With r2SCAN+rVV10, we obtain for a neutral Sn vacancy in CrSnO2 (P63/mmc) (32-atom cell, from the pure elements) (remark: doubtful: it includes the strain energy of another functional's geometry) a formation energy E_f of 0.73 eV. Calculations on Ni substituting for Li in Li2CuAsS4 (I-42m) (1 in 8) with HSE06 (remark: doubtful) yield a theoretical highest occupied to lowest unoccupied eigenvalue gap of 1.070 eV. Calculations on ZrTaSi (P4/nmm) with PBEsol (remark: doubtful) yield a density of electronic states g(E) within roughly 0.2 eV on either side of the Fermi level of 0.398 states/eV per atom. With rev-vdW-DF2, we obtain for the (110) facet of AlFeMnMo (#216) (d_slab = 8.2 Å) (remark: doubtful: it includes the strain energy of another functional's geometry) a surface energy γ of 2.87 J/m2. With AK13, we obtain for Zn₂CdMgO₄ (#65) a theoretical largest Eg near the Fermi energy of 1.840 eV and a theoretical highest occupied to lowest unoccupied eigenvalue gap of 1.840 eV. Calculations on the (112̄0) facet of Ni₂CoMo₂Si₄ (#164) (d_slab = 7.5 Å) with r2SCAN yield a work function of 4.43 eV. Calculations on the (0001) facet of Zn₂Co₃Ge₂ (#166) (d_slab = 19.3 Å) with r2SCAN yield a density of electronic states g(E) within roughly 0.2 eV on either side of the Fermi level of 0.564 states/eV per atom. Calculations on the point defect Fe_Sn in SnIr (#164) (site fraction 1/18) with PBEsol (remark: doubtful) yield a ΔE_sub of 2.34 eV. With r2SCAN, we obtain for the point defect Te_Se (site 7 of 7) in Sn₃GeSSe₇ (#156) (site fraction 1/28) a theoretical highest occupied to lowest unoccupied eigenvalue gap of 0.152 eV. Calculations on the (110) facet of Cu₂Au (#139) (d_slab = 4.3 Å) with HSE06 (remark: doubtful: it includes the strain energy of another functional's geometry) yield a surface energy γ of 1.05 J/m2. Calculations on GaAlNP (Pmc21) with r2SCAN yield an E_form of -0.70 eV/atom. With optB88-vdW, we obtain for the (112̄0) facet of InAuPdLa (#160) (d_slab = 7.1 Å) a work function of 3.43 eV.